Relaxed structures from a DFT study of HCN adsorbed on Al/Co-terminated CoAl(110) precovered with 3.3 AlCl per nm²

They can include metastable forms and reference structures, such as a clean host or a free molecule. Learned potentials proposed many of the starting structures, and made any amorphous part.

A slab (Al35CCl3Co32HN), relaxed in rev-vdW-DF2 with the first 32 atoms held:
73
Lattice="9.8332 0 0 -3.2777 9.2708 0 0 0 22.5" pbc="T T F"
Al 0 0 6
Co 2.458 0 6
Al 4.917 0 6
Co 7.375 0 6
Co -0.819 2.318 6
Al 1.639 2.318 6
Co 4.097 2.318 6
Al 6.555 2.318 6
Al -1.639 4.635 6
Co 0.819 4.635 6
Al 3.278 4.635 6
Co 5.736 4.635 6
Co -2.458 6.953 6
Al 0 6.953 6
Co 2.458 6.953 6
Al 4.917 6.953 6
Co 0.819 1.159 8.007
Al 3.278 1.159 8.007
Co 5.736 1.159 8.007
Al 8.194 1.159 8.007
Al 0 3.477 8.007
Co 2.458 3.477 8.007
Al 4.917 3.477 8.007
Co 7.375 3.477 8.007
Co -0.819 5.794 8.007
Al 1.639 5.794 8.007
Co 4.097 5.794 8.007
Al 6.555 5.794 8.007
Al -1.639 8.112 8.007
Co 0.819 8.112 8.007
Al 3.278 8.112 8.007
Co 5.736 8.112 8.007
Al 0.009 0.019 10.005
Co 2.449 0.01 10.022
Co -0.805 2.312 10.014
Al 1.623 2.329 10.04
Co 4.085 2.323 10.022
Al 6.553 2.316 10.022
Co 0.83 4.624 10.014
Al 3.263 4.621 10.005
Co 5.721 4.634 9.997
Al 8.181 4.645 9.992
Al 4.933 6.941 10.003
Co -2.462 6.968 9.997
Al 0.001 6.956 10.023
Co 2.465 6.961 10.031
Al 1.646 9.266 9.972
Co 4.092 9.262 10.031
Co 7.383 3.534 11.929
Co 4.093 5.707 11.933
Co -0.87 5.767 11.929
Co 5.817 8.145 11.933
Co 5.647 1.057 12.003
Al 3.221 1.199 11.996
Al 8.123 1.211 12.036
Al 1.566 5.843 12.036
Co 0.886 8.23 12.003
Co 0.788 1.161 12.144
Al 4.979 3.429 12.069
Al -0.059 3.518 12.091
Co 2.446 3.505 12.144
Al -1.574 8.069 12.069
Al 6.526 5.815 12.182
Al 3.502 7.954 12.189
N 2.289 8.811 13.29
C 4.511 0.287 13.494
Al 3.39 4.873 13.913
Al 6.368 9.086 13.913
Al 1.627 2.326 13.983
H 4.144 0.546 14.499
Cl 1.984 2.074 16.047
Cl 3.51 5.336 15.958
Cl 5.971 8.819 15.958

A slab (Al35CCl3Co32HN), relaxed in rev-vdW-DF2 with the first 32 atoms held:
73
Lattice="9.8332 0 0 -3.2777 9.2708 0 0 0 22.5" pbc="T T F"
Al 0 0 6
Co 2.458 0 6
Al 4.917 0 6
Co 7.375 0 6
Co -0.819 2.318 6
Al 1.639 2.318 6
Co 4.097 2.318 6
Al 6.555 2.318 6
Al -1.639 4.635 6
Co 0.819 4.635 6
Al 3.278 4.635 6
Co 5.736 4.635 6
Co -2.458 6.953 6
Al 0 6.953 6
Co 2.458 6.953 6
Al 4.917 6.953 6
Co 0.819 1.159 8.007
Al 3.278 1.159 8.007
Co 5.736 1.159 8.007
Al 8.194 1.159 8.007
Al 0 3.477 8.007
Co 2.458 3.477 8.007
Al 4.917 3.477 8.007
Co 7.375 3.477 8.007
Co -0.819 5.794 8.007
Al 1.639 5.794 8.007
Co 4.097 5.794 8.007
Al 6.555 5.794 8.007
Al -1.639 8.112 8.007
Co 0.819 8.112 8.007
Al 3.278 8.112 8.007
Co 5.736 8.112 8.007
Co 2.453 0.004 9.999
Al 4.91 0.005 10.016
Co -0.819 2.315 10.002
Al 1.637 2.319 9.998
Co 4.092 2.321 9.999
Al 6.551 2.317 9.991
Al -1.632 4.63 10.023
Co 0.822 4.636 10.002
Al 3.284 4.645 10.034
Co 5.739 4.65 10.038
Co 7.362 6.945 10.038
Al -0.001 6.957 9.991
Co 2.462 6.954 10.014
Al 4.915 6.954 9.977
Co 4.097 9.267 10.014
Al 6.548 9.262 10.034
Co 0.863 1.22 11.975
Co 5.764 1.22 11.962
Co 2.415 3.414 11.975
Co 7.344 3.385 11.963
Co -0.744 5.854 11.963
Co 4.156 5.938 12.012
Co 5.621 8.009 12.011
Co 0.771 8.065 11.962
Al 3.353 1.105 12.098
Al 8.267 1.108 12.071
Al -0.074 3.529 12.094
Al 4.839 3.519 12.055
Al 1.711 5.742 12.071
Al -1.705 8.171 12.056
Al 3.142 8.208 12.101
Al 6.767 5.644 12.207
N 5.55 6.506 13.311
C 4.494 7.254 13.512
Al 1.639 2.317 13.896
Al 6.541 2.318 13.873
Al -0.003 6.965 13.873
H 4.12 7.518 14.513
Cl 1.64 2.307 15.995
Cl 6.536 2.283 15.974
Cl 0.048 6.973 15.973

A slab (Al35CCl3Co32HN), relaxed in rev-vdW-DF2 with the first 32 atoms held:
73
Lattice="9.8332 0 0 -3.2777 9.2708 0 0 0 22.5" pbc="T T F"
Al 0 0 6
Co 2.458 0 6
Al 4.917 0 6
Co 7.375 0 6
Co -0.819 2.318 6
Al 1.639 2.318 6
Co 4.097 2.318 6
Al 6.555 2.318 6
Al -1.639 4.635 6
Co 0.819 4.635 6
Al 3.278 4.635 6
Co 5.736 4.635 6
Co -2.458 6.953 6
Al 0 6.953 6
Co 2.458 6.953 6
Al 4.917 6.953 6
Co 0.819 1.159 8.007
Al 3.278 1.159 8.007
Co 5.736 1.159 8.007
Al 8.194 1.159 8.007
Al 0 3.477 8.007
Co 2.458 3.477 8.007
Al 4.917 3.477 8.007
Co 7.375 3.477 8.007
Co -0.819 5.794 8.007
Al 1.639 5.794 8.007
Co 4.097 5.794 8.007
Al 6.555 5.794 8.007
Al -1.639 8.112 8.007
Co 0.819 8.112 8.007
Al 3.278 8.112 8.007
Co 5.736 8.112 8.007
Al 0.009 0.019 10.008
Al 1.629 2.321 10.01
Co 4.1 2.317 10.004
Al 6.537 2.312 10.038
Co 9.008 2.313 10.007
Co 0.817 4.642 9.995
Al 3.277 4.639 9.988
Co 5.738 4.623 10.002
Al 8.181 4.647 10
Al 4.916 6.936 10.015
Co -2.454 6.966 10
Al 0.017 6.955 10.038
Co 2.455 6.963 10.045
Co -0.826 9.269 10.018
Al 1.648 9.264 9.976
Co 4.094 9.267 10.035
Co 4.066 5.693 11.934
Co 5.808 8.17 11.941
Co 5.642 1.055 12.013
Al 3.227 1.198 11.984
Al -0.009 3.486 11.991
Co 2.461 3.491 11.958
Co 7.368 3.539 11.982
Co -0.851 5.759 11.974
Co 0.895 8.222 12.016
Co 0.809 1.165 12.125
Al 8.127 1.223 12.058
Al 6.489 5.855 12.073
Al -1.568 8.061 12.079
Al 4.919 3.434 12.168
Al 1.607 5.777 12.159
Al 3.492 7.962 12.184
N 2.299 8.823 13.312
C 4.505 0.28 13.502
Al 1.741 2.505 13.896
Al -1.637 4.655 13.878
Al 6.434 9.133 13.909
H 4.125 0.548 14.5
Cl 2.12 2.531 15.965
Cl -1.532 4.566 15.975
Cl 6.262 8.929 15.992

A slab (Al35Cl3Co32), relaxed in rev-vdW-DF2 with the first 32 atoms held:
70
Lattice="9.8332 0 0 -3.2777 9.2708 0 0 0 22.5" pbc="T T F"
Al 0 0 6
Co 2.458 0 6
Al 4.917 0 6
Co 7.375 0 6
Co -0.819 2.318 6
Al 1.639 2.318 6
Co 4.097 2.318 6
Al 6.555 2.318 6
Al -1.639 4.635 6
Co 0.819 4.635 6
Al 3.278 4.635 6
Co 5.736 4.635 6
Co -2.458 6.953 6
Al 0 6.953 6
Co 2.458 6.953 6
Al 4.917 6.953 6
Co 0.819 1.159 8.007
Al 3.278 1.159 8.007
Co 5.736 1.159 8.007
Al 8.194 1.159 8.007
Al 0 3.477 8.007
Co 2.458 3.477 8.007
Al 4.917 3.477 8.007
Co 7.375 3.477 8.007
Co -0.819 5.794 8.007
Al 1.639 5.794 8.007
Co 4.097 5.794 8.007
Al 6.555 5.794 8.007
Al -1.639 8.112 8.007
Co 0.819 8.112 8.007
Al 3.278 8.112 8.007
Co 5.736 8.112 8.007
Co 2.464 0 10.002
Co 7.369 0.004 10.001
Co -0.822 2.323 10.001
Al 1.639 2.318 10.005
Co 4.099 2.313 10.002
Al 6.555 2.318 10.015
Co 0.814 4.636 10.001
Al 3.282 4.641 10.02
Co 5.742 4.632 10.001
Al 8.186 4.641 10.035
Co -2.453 6.949 10.001
Al 0 6.953 10.015
Co 2.453 6.958 10.001
Al 4.916 6.953 9.997
Al 1.647 9.265 10.035
Al 6.551 9.265 10.02
Co 4.132 5.845 11.934
Co 5.7 8.062 11.934
Co 0.854 1.207 11.967
Co 5.785 1.194 11.987
Co 2.424 3.428 11.968
Co 7.326 3.441 11.986
Co -0.803 5.852 11.986
Co 0.802 8.054 11.987
Al 3.358 1.102 12.096
Al 8.27 1.119 12.085
Al -0.081 3.534 12.096
Al 4.84 3.517 12.085
Al 1.702 5.736 12.085
Al -1.702 8.17 12.085
Al 6.59 5.77 12.183
Al 3.243 8.136 12.183
Al 1.639 2.318 13.88
Al 6.556 2.318 13.898
Al 0 6.953 13.898
Cl 1.637 2.318 15.977
Cl 6.558 2.317 15.994
Cl 0 6.949 15.994
